Computed values

We ran the study of doping limits (r²SCAN, against HSE06's band edges) on NbTiSbO6 (Cc, No. 9) and found that its p-type Fermi-level pinning energy above the valence-band maximum is 1.74 eV.
We ran the study of doping limits (r²SCAN, against HSE06's band edges) on Ag2GeS3 (Cmc21, No. 36) and found that its p-type Fermi-level pinning energy above the valence-band maximum is -0.19 eV.
We ran the study of doping limits (r²SCAN, against HSE06's band edges) on AlCdSbSe (I212121, No. 24) and found that its p-type Fermi-level pinning energy above the valence-band maximum is 0.64 eV and its n-type doping limit (E_CBM − E_F) is -0.04 eV.
When MgGeP2 (I-42d) is calculated with the study of doping limits (r²SCAN, against HSE06's band edges), the p-type Fermi-level pinning energy above the valence-band maximum is 0.39 eV and the n-type doping limit (E_CBM − E_F) is 0.18 eV.
We ran the study of doping limits (r²SCAN, against HSE06's band edges) on AlCdCuS3 (C222, No. 21) and found that its p-type Fermi-level pinning energy above the valence-band maximum is 0.33 eV, its n-type doping limit (E_CBM − E_F) is 0.69 eV and its lower of the n-type and p-type doping limits is 0.33 eV.
We ran the study of doping limits (r²SCAN, against HSE06's band edges) on ordered Cd0.2Zn0.8Se (I-4, No. 82) and found that its p-type Fermi-level pinning energy above the valence-band maximum is -0.39 eV, its n-type doping limit (E_CBM − E_F) is -0.28 eV and its max(n-type doping limit below CBM, p-type doping limit above VBM) is -0.28 eV.
We ran the study of doping limits (r²SCAN, against HSE06's band edges) on InMg2AgSe4 (Pmn21, No. 31) and found that its p-type Fermi-level pinning energy above the valence-band maximum is 0.76 eV, its n-type doping limit (E_CBM − E_F) is 0.24 eV and its max(n-type doping limit below CBM, p-type doping limit above VBM) is 0.76 eV.
We ran the study of doping limits (r²SCAN+rVV10, against HSE06's band edges) on Zn4P6S18 (C2/m, No. 12) and found that its p-type Fermi-level pinning energy above the valence-band maximum is 0.14 eV.
We ran the study of doping limits (r²SCAN+rVV10, against HSE06's band edges) on Ag2GeSeS2 (Cc, No. 9) and found that its p-type Fermi-level pinning energy above the valence-band maximum is -0.15 eV.
We ran the study of doping limits (r²SCAN+rVV10, against HSE06's band edges) on TeSe5 (C2, No. 5) and found that its p-type Fermi-level pinning energy above the valence-band maximum is -0.31 eV.
We ran the study of doping limits (r²SCAN+rVV10, against HSE06's band edges) on ordered Rb0.5K0.5Te (P-62m, No. 189) and found that its p-type Fermi-level pinning energy above the valence-band maximum is -0.08 eV.
When bixbyite diindium trioxide is calculated with the study of doping limits (r²SCAN, against HSE06's band edges), the p-type Fermi-level pinning energy above the valence-band maximum is 0.94 eV and the n-type doping limit (E_CBM − E_F) is -2.18 eV.
When ZrCuKTe3 (Cmcm, No. 63) is calculated with the study of doping limits (r²SCAN+rVV10, against HSE06's band edges), the p-type Fermi-level pinning energy above the valence-band maximum is -0.66 eV.
We ran the study of doping limits (r²SCAN+rVV10, against HSE06's band edges) on scandium sesquitelluride (Fddd, No. 70) and found that its p-type Fermi-level pinning energy above the valence-band maximum is -0.34 eV, its n-type doping limit (E_CBM − E_F) is -0.63 eV and its lower of the n-type and p-type doping limits is -0.63 eV.
We ran the study of doping limits (r²SCAN, against HSE06's band edges) on MgHg2Te3 (Cc) and found that its p-type Fermi-level pinning energy above the valence-band maximum is 0.03 eV.
We ran the study of doping limits (r²SCAN, against HSE06's band edges) on SnIn2ZnP4 (I-4, No. 82) and found that its p-type Fermi-level pinning energy above the valence-band maximum is 0.35 eV, its n-type doping limit (E_CBM − E_F) is 0.13 eV and its lower of the n-type and p-type doping limits is 0.13 eV.